DFT results

H-terminated Si(100)-(2×1) (one H per dimer atom), etch step (*Si)2(*SiH)SiF + HF(g) + H2O(g) → (*Si)(*SiH)SiF2 + *SiH + H2O(g) (HF breaking the Si-Si back bond, with H2O as the proton's relay; biaxially strained by +2%), 1.23 nm² cell
functional: r2SCAN+rVV10
Δμ per cell along the outward normal (final minus initial surface, any gaseous product removed): -0.09 e Å

amorphous Si3N4 with 4.3 F and 4.3 NH per nm², etch step (*N)2SiF2 + COF2(g) → (*N)SiF3 + *N(COF) (COF2 breaking the Si-N back bond; once the site has reacted with 1 HF), at the Si that starts bonded to F at 1.58, F at 1.58, N at 1.72 and N at 1.74 Å, whose 1.72 Å bond breaks, 1.16 nm² cell
functional: r2SCAN+rVV10
remark: its edge-sharing tetrahedra may be unusually reactive; one patch of a glass that a learned potential made; one site of one small amorphous model; the surface is metastable, as it has a lower form
outward dipole moment of the cell with the products adsorbed, relative to the unreacted surface: -0.35 e Å

OH-terminated SiO₂(101) (α-cristobalite, single silanols, 4.9 OH nm⁻²), etch step (*O)2GeF2 + H2O(g) → (*O)GeF2(OH) + *OH (H2O breaking the Ge-O back bond; once the site has reacted with 1 HF; Ge in place of the reacting Si atom), 1.63 nm² cell
functional: r2SCAN+rVV10
outward dipole moment of the cell with the products adsorbed, relative to the unreacted surface: -0.17 e Å